First-principles data

r2SCAN+rVV10 with HSE06 band edges gives Ni(001) on Ca-ended CaZrO3(010) (orthorhombic perovskite structure) an Ec − EF at the interface of 2.24 eV.